Computed values

Calculations on a chromium dopant on an aluminum site in AlB$_{2}$ (P6/mmm, hexagonal) (doped with 12.5% chromium) with optPBE-vdW yield a density of states within about 0.4 eV of the Fermi energy of 0.196 states/eV per atom and a spin polarization near E$_{F}$ of -5.72 %.
Calculations on Ca$_{4}$Mg$_{3}$ (R$\bar{3}$, rhombohedral) with HSE06 yield a density of states within about 0.4 eV of the Fermi energy of 0.723 states/eV per atom.
With HSE06, we obtain for a neutral missing gold atom in Ta$_{4}$AuSiC$_{2}$ (P$\bar{6}$m2, hexagonal) (32-site supercell) a density of states within about 0.4 eV of the Fermi energy of 0.357 states/eV per atom.
With PBEsol, we obtain for neutral copper at an interstitial site in ZnIrF$_{6}$ (R$\bar{3}$, rhombohedral) (32-site supercell) a density of states within about 0.4 eV of the Fermi energy of 0.671 states/eV per atom, a spin polarization near E$_{F}$ of -39.67 %, a net μ$_{spin}$ per cell of 2.999 μ_B and a largest atomic spin magnetic moment of 0.418 μ_B.
With HSE06, we obtain for a cobalt dopant on a platinum site (next to 4 Pt and 8 Ti) in Ti$_{5}$Pt$_{3}$ (Cmmm, orthorhombic) (substitution level 1/12) a density of states within about 0.4 eV of the Fermi energy of 0.729 states/eV per atom.
Calculations on a neutral missing phosphorus atom in Sc$_{2}$PBi (R$\bar{3}$m, rhombohedral) (28-site supercell) with r2SCAN yield a density of states within about 0.4 eV of the Fermi energy of 0.392 states/eV per atom.
Calculations on a tungsten dopant on a tin site in Ti$_{2}$Sn (P6$_{3}$/mmc, hexagonal) (substitution level 1/12) with PBEsol yield a density of states within about 0.4 eV of the Fermi energy of 1.016 states/eV per atom.
Calculations on a neutral missing iron atom in Zr$_{4}$FeCu$_{3}$ (P4/mmm, tetragonal) (32-site supercell) with r2SCAN yield a density of states within about 0.4 eV of the Fermi energy of 0.813 states/eV per atom, a spin polarization near E$_{F}$ of -3.75 %, a net μ$_{spin}$ per cell of 6.047 μ_B and a largest atomic spin magnetic moment of 1.936 μ_B.
With PBEsol, we obtain for Nb substituting for Mo (6-fold site) in Mo3C2Si (P63/mmc) (1 in 24) a density of states within about 0.4 eV of the Fermi energy of 0.653 states/eV per atom.
With r2SCAN-L, we obtain for CaPdNiAl$_{5}$ (Imm2, orthorhombic) a density of states within about 0.4 eV of the Fermi energy of 0.348 states/eV per atom.
With LDA, we obtain for Zr$_{2}$Sn (I4/mcm, tetragonal) a density of states within about 0.4 eV of the Fermi energy of 0.651 states/eV per atom.
With LDA, we obtain for infinite-layer SrCuO2 (P4/mmm) a density of states within about 0.4 eV of the Fermi energy of 0.287 states/eV per atom.
With N12, we obtain for a neutral missing nickel atom (14-fold site) in YFe$_{4}$Ni$_{8}$ (C2/m, monoclinic) (26-site supercell) a density of states within about 0.4 eV of the Fermi energy of 1.126 states/eV per atom, a spin polarization near E$_{F}$ of -50.79 %, a net μ$_{spin}$ per cell of 26.28 μ_B and a largest atomic spin magnetic moment of 2.452 μ_B.
Calculations on ScTiPt (P$\bar{6}$2m, hexagonal) with PBEsol yield a density of states within about 0.4 eV of the Fermi energy of 0.947 states/eV per atom.
With HSE06, we obtain for a neutral titanium-on-rhodium antisite defect in Ti$_{4}$Rh$_{3}$ (R$\bar{3}$, rhombohedral) (28-site supercell) a density of states within about 0.4 eV of the Fermi energy of 0.684 states/eV per atom.
Calculations on a neutral missing magnesium atom (12-fold site) in Mg$_{6}$CuGa$_{2}$ (P$\bar{6}$2m, hexagonal) (27-site supercell) with mBEEF yield a density of states within about 0.4 eV of the Fermi energy of 0.368 states/eV per atom.